First-principles data

low-density non-crystalline SiO2, reaction Si-O + HCl → Si-Cl + H-O of one molecule with one Si-O bond, at one 1.64 Å Si–O bond picked for a low product, with the attacked Si bonded to 4 O, and the leaving O to 2 Si at 134° to the bond, with the molecule next to it before reaction / r2SCAN+rVV10 (remark: the glass is a bond-switching model) / distance from the attacked Si to the leaving O 1.65 Å / distance from the attacked Si to the molecule's Cl 4.65 Å / distance from the molecule's Cl to the transferred H 1.28 Å / distance from the leaving O to the transferred H 2.25 Å
amorphous phase of HfSiO4, reaction Si-O + HBr → Si-Br + H-O of one molecule with one Si-O bond, one 1.61 Å Si–O bond chosen for a low transition state, attacked Si bonded to 4 O, leaving O bonded to 1 Si and 1 Hf at 109° to the bond, at the transition state / r2SCAN+rVV10 (remark: a learned potential made the glass; other bonds change too; the attacked bond doesn't fully break; a higher saddle may lie on the way) / distance from the attacked Si to the leaving O 1.73 Å / distance from the attacked Si to the molecule's Br 2.63 Å / distance from the molecule's Br to the transferred H 2.61 Å / distance from the leaving O to the transferred H 0.97 Å